crystal, system, method, remark, "segregation energy at the most favorable segregation site, referenced to the lowest-energy bulk Ru site (negative means segregation is favorable) [eV]"
Ag at the (112̄4)[11̄00] symmetric tilt grain boundary in hcp Ru, boundary loaded with 1.55 solute atoms per nm², RPBE, the same calculation in r2SCAN missed its lab check, -1.19